DFT results

When the (100) surface of WReCo2P2 (space group No. 31) (film thickness 5.7 Å) is calculated with DFT (PBE) (remark: doubtful: the average over energy may be far from the value at the Fermi level itself, and can even change the other way), the electronic DOS in a window of about ±0.2 eV centered on the Fermi energy is 0.919 states/eV per atom.
We ran DFT (PBEsol) on the (100) surface of Mn2FeSn (space group No. 40) (film thickness 4.2 Å) and found that its electronic DOS in a window of about ±0.2 eV centered on the Fermi energy is 0.968 states/eV per atom, its spin polarization P close to the Fermi level is -56.01 % and its largest local magnetic moment (spin contribution) is 3.222 μ_B.
We ran DFT (PBE) on the (110) surface of TaW2Mo2 (space group No. 139) (film thickness 4.5 Å) and found that its electronic DOS in a window of about ±0.2 eV centered on the Fermi energy is 1.167 states/eV per atom.
When the (11-20) surface of ZrTi2 (space group No. 187) (film thickness 11.7 Å) is calculated with DFT (PBEsol), the electronic DOS in a window of about ±0.2 eV centered on the Fermi energy is 1.463 states/eV per atom.
When the (110) surface of L21 ScAu2In (film thickness 9.5 Å) is calculated with r2SCAN+rVV10, the electronic DOS in a window of about ±0.2 eV centered on the Fermi energy is 0.551 states/eV per atom.
When a sheet of CuSnO2 (space group No. 99) (2 monolayers) is calculated with revPBE+D3(BJ), the electronic DOS in a window of about ±0.2 eV centered on the Fermi energy is 0.316 states/eV per atom.
When ruthenium dioxide (space group No. 136) is calculated with AM05, the electronic DOS in a window of about ±0.2 eV centered on the Fermi energy is 0.584 states/eV per atom.
When the (100) surface of MnP-type tungsten phosphide (film thickness 5.7 Å) is calculated with DFT (PBEsol), the electronic DOS in a window of about ±0.2 eV centered on the Fermi energy is 0.534 states/eV per atom.
We ran PBE+D3(BJ) on a sheet of vulcanite (copper monotelluride) (3 monolayers) and found that its electronic DOS in a window of about ±0.2 eV centered on the Fermi energy is 0.329 states/eV per atom.
We ran DFT (LDA) on the (010) surface of RuIrO4 (space group Cmmm) (9.5 Å film) and found that its electronic DOS in a window of about ±0.2 eV centered on the Fermi energy is 0.562 states/eV per atom.
When the (010) surface of ordered Hf0.5Ti0.5WO4 (space group No. 65) (film thickness 6.9 Å) is calculated with DFT (PBE), the electronic DOS in a window of about ±0.2 eV centered on the Fermi energy is 0.548 states/eV per atom.
When gold (space group No. 225) is calculated with DFT (r2SCAN), the electronic DOS in a window of about ±0.2 eV centered on the Fermi energy is 0.276 states/eV per atom and the average band velocity magnitude at EF is 14.15 10⁵ m/s.